Computed values

At the r²SCAN level, a Ta dopant on a Nb site (TaNb) in NbRu3Si2 [P4/mmm, #123] (site fraction 1/4) shows a lattice constant a of 2.914 Å, a lattice constant c of 9.497 Å, a mean distance from the doped site to its 14 nearest neighbours of 2.890 Å and a change in volume per atom of -0.025 %.
According to GGA-PBEsol, a B dopant on a Si site (BSi) (site 2 of 3) in C6Hf2Si3W [P3m1, #156] (site fraction 1/9) has a density of states within about 0.4 eV of the Fermi level of 0.240 states/eV per atom.
According to GGA-PBEsol, C substituting for N in V3PtN [Pm-3m] (1 in 7) has a density of states within about 0.4 eV of the Fermi level of 0.901 states/eV per atom.
At the MACE-MPA-0 (machine-learned potential) level, Br2K2Na2O [I4/mmm, #139] (remark: doubtful: the cell and its end members may not have kept one structure) shows an energy of mixing from K4OBr2 and Na4OBr2 in the I4/mmm structure of 67.22 meV/atom.